At the r2SCAN level, CuAgAl₂Se₄ [#82] (remark: doubtful: it includes the strain energy of another functional's geometry) shows a CuAlSe₂–AgAlSe₂ mixing energy (I4̄2d endmembers as reference) of 10.73 meV atom⁻¹.